Calculated properties

CuSb2F8 in No. 12 | r²SCAN+rVV10 shifted to the HSE06 gap | n(0): 1.67 | ε∞: 2.78 | refractive index at 589 nm: 1.70 | long-wavelength birefringence: 0.145 | birefringence at a wavelength of 589 nm: 0.178 | Abbe number (νd): 23
SnPbRb2Br6 in No. 14 | r²SCAN shifted to the HSE06 gap + spin-orbit coupling | n(0): 2.16 | ε∞: 4.67 | refractive index at 589 nm: 2.40 | long-wavelength birefringence: 0.050 | birefringence at a wavelength of 589 nm: 0.093 | photon energy at which the direct absorption coefficient reaches 1 μm⁻¹: 1.73 eV
InSbI4 in No. 12 | r²SCAN+rVV10 shifted to the HSE06 gap | n(0): 2.71 | ε∞: 7.34 | refractive index at 589 nm: 3.07 | long-wavelength birefringence: 0.063 | birefringence at a wavelength of 589 nm: 0.314 | photon energy at which the direct absorption coefficient reaches 1 μm⁻¹: 1.57 eV
MnCsAs in No. 129 | r²SCAN+rVV10 shifted to the HSE06 gap | n(0): 2.75 | ε∞: 7.58 | refractive index at 589 nm: 3.28 | long-wavelength birefringence: 0.199 | birefringence at a wavelength of 589 nm: 0.362 | photon energy at which the direct absorption coefficient reaches 1 μm⁻¹: 1.79 eV
C9H8N2O in No. 2 | r²SCAN+rVV10 shifted to the HSE06 gap | n(0): 1.89 | ε∞: 3.57 | refractive index at 589 nm: 1.99 | long-wavelength birefringence: 0.675 | birefringence at a wavelength of 589 nm: 0.842 | Abbe number (νd): 9.8
AgAsF6 in No. 225 | r²SCAN shifted to the HSE06 gap | n(0): 1.41 | ε∞: 1.99 | refractive index at 589 nm: 1.43 | Abbe number (νd): 43 | photon energy at which the direct absorption coefficient reaches 1 μm⁻¹: 4.42 eV | computed absorption onset relative to the band gap: 0.35 eV
BiSc3(BO3)4 in R32 | r²SCAN shifted to the HSE06 gap | n(0): 1.91 | ε∞: 3.65 | refractive index at 589 nm: 1.95 | long-wavelength birefringence: 0.068 | birefringence at a wavelength of 589 nm: 0.072 | Abbe number (νd): 36
Li3US4 in P2/c | r²SCAN shifted to the HSE06 gap | n(0): 2.42 | ε∞: 5.85 | refractive index at 589 nm: 2.61 | long-wavelength birefringence: 0.126 | birefringence at a wavelength of 589 nm: 0.166 | photon energy at which the direct absorption coefficient reaches 1 μm⁻¹: 2.74 eV
BaFe2O7B2 in No. 155 | r²SCAN+U shifted to the HSE06 gap | n(0): 1.68 | ε∞: 2.82 | refractive index at 589 nm: 1.71 | long-wavelength birefringence: 0.064 | birefringence at a wavelength of 589 nm: 0.077 | Abbe number (νd): 27
Mn5O8 in R-3m | r²SCAN+U shifted to the HSE06 gap | n(0): 2.34 | ε∞: 5.48 | refractive index at 589 nm: 2.73 | long-wavelength birefringence: 0.312 | birefringence at a wavelength of 589 nm: 0.550 | photon energy at which the direct absorption coefficient reaches 1 μm⁻¹: 2.04 eV
defect stannite ZnGa2Se4 in I-42m | r²SCAN shifted to the HSE06 gap | n(0): 2.58 | ε∞: 6.67 | refractive index at 589 nm: 2.85 | long-wavelength birefringence: 0.021 | birefringence at a wavelength of 589 nm: 0.038 | photon energy at which the direct absorption coefficient reaches 1 μm⁻¹: 2.16 eV
BaH4S3 in No. 26 | r²SCAN+rVV10 shifted to the HSE06 gap | n(0): 1.89 | ε∞: 3.57 | refractive index at 589 nm: 1.94 | long-wavelength birefringence: 0.104 | birefringence at a wavelength of 589 nm: 0.119 | Abbe number (νd): 26
TiLaCsS4 in No. 11 | r²SCAN+rVV10 shifted to the HSE06 gap | n(0): 2.24 | ε∞: 5.02 | refractive index at 589 nm: 2.38 | long-wavelength birefringence: 0.110 | birefringence at a wavelength of 589 nm: 0.144 | Abbe number (νd): 12
LaAsO4 in No. 88 | r²SCAN shifted to the HSE06 gap | n(0): 1.87 | ε∞: 3.49 | refractive index at 589 nm: 1.89 | long-wavelength birefringence: 0.010 | birefringence at a wavelength of 589 nm: 0.011 | Abbe number (νd): 53
Zr2Ba5N6 in No. 15 | r²SCAN shifted to the HSE06 gap | n(0): 2.36 | ε∞: 5.58 | refractive index at 589 nm: 2.55 | long-wavelength birefringence: 0.060 | birefringence at a wavelength of 589 nm: 0.094 | photon energy at which the direct absorption coefficient reaches 1 μm⁻¹: 2.62 eV
VAlZnO4 in No. 74 | r²SCAN+U shifted to the HSE06 gap | n(0): 1.94 | ε∞: 3.75 | refractive index at 589 nm: 2.00 | long-wavelength birefringence: 0.146 | birefringence at a wavelength of 589 nm: 0.223 | Abbe number (νd): 13
TiLuF6 in No. 71 | r²SCAN+U shifted to the HSE06 gap | n(0): 1.43 | ε∞: 2.05 | refractive index at 589 nm: 1.44 | long-wavelength birefringence: 0.003 | birefringence at a wavelength of 589 nm: 0.002 | Abbe number (νd): 59
Hf2Ba3Se7 in No. 65 | r²SCAN+rVV10 shifted to the HSE06 gap | n(0): 2.86 | ε∞: 8.19 | refractive index at 589 nm: 3.53 | long-wavelength birefringence: 0.088 | birefringence at a wavelength of 589 nm: 0.384 | photon energy at which the direct absorption coefficient reaches 1 μm⁻¹: 1.43 eV
ThCe2Sr3N6 in No. 12 | r²SCAN shifted to the HSE06 gap | n(0): 2.68 | ε∞: 7.18 | refractive index at 589 nm: 3.32 | long-wavelength birefringence: 0.221 | birefringence at a wavelength of 589 nm: 0.615 | photon energy at which the direct absorption coefficient reaches 1 μm⁻¹: 2.09 eV
La2NSeF in No. 12 | r²SCAN shifted to the HSE06 gap | n(0): 2.34 | ε∞: 5.49 | refractive index at 589 nm: 2.47 | long-wavelength birefringence: 0.105 | birefringence at a wavelength of 589 nm: 0.132 | Abbe number (νd): 13
MnCu3S4 in No. 215 | r²SCAN shifted to the HSE06 gap | n(0): 3.18 | ε∞: 10.1 | refractive index at 589 nm: 2.21 | photon energy at which the direct absorption coefficient reaches 1 μm⁻¹: 1.09 eV | computed absorption onset relative to the band gap: 0.28 eV | photon energy at which the direct absorption coefficient reaches 10 μm⁻¹: 1.17 eV
Bi2Ba2O2Te3 in No. 12 | r²SCAN shifted to the HSE06 gap + spin-orbit coupling | n(0): 3.56 | ε∞: 12.7 | refractive index at 589 nm: 4.40 | long-wavelength birefringence: 1.650 | birefringence at a wavelength of 589 nm: 3.109 | photon energy at which the direct absorption coefficient reaches 1 μm⁻¹: 1.06 eV
PtGeO4 in No. 12 | r²SCAN+rVV10 shifted to the HSE06 gap | n(0): 2.25 | ε∞: 5.04 | refractive index at 589 nm: 2.32 | long-wavelength birefringence: 0.432 | birefringence at a wavelength of 589 nm: 0.475 | Abbe number (νd): 25
ZnMg8N6 in No. 193 | r²SCAN shifted to the HSE06 gap | n(0): 2.18 | ε∞: 4.74 | refractive index at 589 nm: 2.33 | long-wavelength birefringence: 0.102 | birefringence at a wavelength of 589 nm: 0.048 | photon energy at which the direct absorption coefficient reaches 1 μm⁻¹: 2.22 eV
SrGe2F11 in No. 46 | r²SCAN shifted to the HSE06 gap | n(0): 1.45 | ε∞: 2.11 | refractive index at 589 nm: 1.50 | long-wavelength birefringence: 0.242 | birefringence at a wavelength of 589 nm: 0.346 | Abbe number (νd): 8.5
Tl2HgBr8 in C2/m | r²SCAN+rVV10 shifted to the HSE06 gap | n(0): 2.14 | ε∞: 4.57 | refractive index at 589 nm: 2.33 | long-wavelength birefringence: 0.150 | birefringence at a wavelength of 589 nm: 0.157 | photon energy at which the direct absorption coefficient reaches 1 μm⁻¹: 2.34 eV
TiLi3NaSe4 in No. 215 | r²SCAN+rVV10 shifted to the HSE06 gap | n(0): 2.08 | ε∞: 4.35 | refractive index at 589 nm: 2.21 | Abbe number (νd): 11 | photon energy at which the direct absorption coefficient reaches 1 μm⁻¹: 3.52 eV | computed absorption onset relative to the band gap: 0.37 eV
ZnLa2Se4 in No. 11 | r²SCAN+rVV10 shifted to the HSE06 gap | n(0): 2.76 | ε∞: 7.62 | refractive index at 589 nm: 3.07 | long-wavelength birefringence: 0.141 | birefringence at a wavelength of 589 nm: 0.124 | photon energy at which the direct absorption coefficient reaches 1 μm⁻¹: 2.39 eV
LiCoF6 in P-1 | r²SCAN+U shifted to the HSE06 gap | n(0): 1.96 | ε∞: 3.86 | refractive index at 589 nm: 2.13 | long-wavelength birefringence: 0.034 | birefringence at a wavelength of 589 nm: 0.057 | Abbe number (νd): 6.2
TiNbO4 in P-1 | r²SCAN+U shifted to the HSE06 gap | n(0): 2.36 | ε∞: 5.57 | refractive index at 589 nm: 2.72 | long-wavelength birefringence: 0.197 | birefringence at a wavelength of 589 nm: 0.451 | photon energy at which the direct absorption coefficient reaches 1 μm⁻¹: 2.10 eV
Cs2LiHg3F12 in R-3 | r²SCAN shifted to the HSE06 gap | n(0): 1.74 | ε∞: 3.01 | refractive index at 589 nm: 1.85 | long-wavelength birefringence: 0.129 | birefringence at a wavelength of 589 nm: 0.239 | photon energy at which the direct absorption coefficient reaches 1 μm⁻¹: 2.33 eV
C18H14ClN3 in No. 2 | r²SCAN+rVV10 shifted to the HSE06 gap | n(0): 1.86 | ε∞: 3.47 | refractive index at 589 nm: 1.96 | long-wavelength birefringence: 0.460 | birefringence at a wavelength of 589 nm: 0.611 | Abbe number (νd): 9.6